DFT results

Task: estimate the DFT (PBEsol) result for HfZrO<sub>4</sub> (HZO) (I-4m2).
Answer: computed band-gap energy 4.08 eV

Task: estimate the PBE0@PBE result for Ge2Sb2S2Te3 (Cm) (at 6 GPa) (remark: doubtful: the step to a band edge, which was taken from another method's bands, may not hold here).
Answer: computed band-gap energy 0.78 eV

Q: What does r2SCAN meta-GGA give for GeSnO4 (Cmmm)?
A: The computed band-gap energy is 1.68 eV.

Task: estimate the MS2 result for a free-standing 2D crystal of Hf1 S1 Se1.
Answer: computed band-gap energy 0.92 eV

Q: What does DFT (PBEsol) give for Cd2 S1 Te1 (C2/m)?
A: The computed band-gap energy is 0.00 eV.

Q: What does HSE06 hybrid DFT give for Au6 Cd1 Se6 Zr1 (R3)?
A: The computed band-gap energy is 1.18 eV.

Q: What does HSE06@PBE give for Ge1 O4 Si1 (Cmmm) (+3% biaxial strain in the (001) plane, other dimensions held)?
A: The computed band-gap energy is 4.37 eV.

Task: estimate the HSE06@PBE result for Ga1 In1 S1 Se1 (P-3m1) (+3.6% biaxial strain in the (0001) plane, other dimensions held).
Answer: computed band-gap energy 0.81 eV